Within ωB97M-V/SMD//B3LYP-D4, the third transition state in the aqueous cleavage of the Si-O bond of SiF3-OSi(NH2)3 (a cluster model of silicon oxynitride) by OH⁻ (3 further explicit waters, etchant at 1 mol/L, associative path; at this point: Si-O forms) is found to have a Si-O WBO (bond to leaving group) of 0.62, an IAO charge on the central Si atom of 1.98 e, an IAO-derived partial atomic charge on the O being displaced of -1.03 e and a Si-O WBO (bond being formed) of 0.07.

Within r²SCAN+rVV10, the band of the antisymmetric deformation of CH3 bonded to Si (6 modes per cell) at the reacting site after the step O-H* + SiMe3Cl → O-SiMe3* + HCl on hydroxylated monoclinic HfO2(-111) slab carrying 2.3 bridging and 2.3 terminal OH groups per square nanometer (cell area 1.3 nm²) (remark: not checked against measurements; the product may have lower forms) is found to have an out-of-plane IR intensity per cell of 5.9 km/mol.

The reaction O-WF5* + H → O-WF4* + HF (ligand's removal by a hydrogen atom; following O-H* + WF6 → O-WF5* + HF; the grafted W is bonded to one O of the surface) on SiO2(101) (α-cristobalite, 4.9 single silanols/nm²) (1.63 nm² supercell) was studied in r²SCAN+rVV10 (remark: no other adsorption site was searched), where its ΔZPE_ads (pre-reaction state) equals 0.02 eV.

the gas-phase dissociative ionization e⁻ + IrCp(CO)(NMe3) → IrCp(CO) + NMe3⁺ + 2 e⁻ was studied in PBE0-D3(BJ)//ωB97X-D3(BJ) (remark: not checked against measurements; a ground state's spin is unsure), where its 0 K thermochemical threshold energy equals 9.23 eV.

Within LDA on PBEsol geometries, Ti lattice sites left vacant at random in titanium trialuminide (I4/mmm, #139) (DO22 structure, 12.0 defects/100 lattice sites = 48% of Ti positions) (remark: many defects may have changed form on relaxing; a cell changed shape, which a film might not allow) is found to have a density of states at the Fermi level of 0.47 states/(eV atom).

Within r²SCAN ΔSCF on r²SCAN+rVV10 geometries, an Al atom (in C2H6Al; bonded to 2 C, and to 2 O of the surface) of reacted AlMe2Cl (split into C2H6Al (on Al and O) and Cl (on Al)) on bare, unpassivated amorphous Al2O3 (surface concentration Γ = 0.90 nm⁻²) (remark: its lab check passed, but had no case like this; one small patch, and a learned potential made the glass; other products may be lower) is found to have a ΔBE(Al 2p3/2) vs. the substrate peak of 0.01 eV, an Al 2p3/2 initial-state shift vs. the substrate line of -0.08 eV and a final-state contribution to the Al 2p3/2 core-level shift relative to the substrate peak of 0.09 eV.

An H atom (neighbours Zn at 1.73 Å (which has 4 O), Zn at 1.76 Å (3 O); nearest O at 2.38 and 2.59 Å) at interstitial H (charge 0; as H on metal; nearest metals Zn at 1.7 Å, Zn at 1.8 Å, Ga at 2.6 Å, Ga at 3.3 Å and Zn at 3.3 Å) in amorphous InGaZnO4 of low density (5.53 g/cm³) was studied in DFT (r2SCAN) (remark: a learned potential made the glass; this form is never the stable one in HSE06), where its integrated s spin density within the atom's PAW sphere equals 0.155 electrons.

Within scalar-relativistic CCSD(T), a neutral Br atom interacting with a neutral I atom in vacuum (lowest state found, referenced to the free atoms) (remark: not checked against measurements) is found to have an E_int at R = 1.3 Å of 70.24 eV, an E_int at R = 1.4 Å of 47.08 eV, an E_int at R = 1.5 Å of 30.95 eV, an E_int at R = 1.6 Å of 19.77 eV, an E_int at R = 1.8 Å of 6.882 eV and an E_int at R = 2 Å of 1.087 eV.